DFT results

Compound & Space group & System & Functional & Remark & ΔE$_{f}$ [eV atom⁻¹] \\
\hline
GaInO$_{3}$ & R32 & - & WC & doubtful: it includes the strain energy of another functional's geometry & -1.74 \\
Gd2Tl15Ge2 & R-3m & - & PBE+U & - & 0.10 \\
K$_{2}$Sb$_{2}$HfS$_{6}$ & P$\bar{3}$ & - & DFT (PBE) & doubtful: it includes the strain energy of another functional's geometry & -0.97 \\
SnCdSeTe & P4/mmm & - & DFT (PBE) & - & -0.35 \\
Ta2Nb3CN4 & Amm2 & - & PET-OMat-S (machine-learned potential) & - & -1.00 \\
Pd$_{2}$BaP$_{2}$ & I4/mmm & started as I4/mmm & DFT (PBE) & - & -0.74 \\
PbMgO$_{2}$ & P4mm & - & rev-vdW-DF2 & - & -1.85 \\
CdZnS2 & Ima2 & - & MACE-MPA-0 (machine-learned potential) & - & -0.71 \\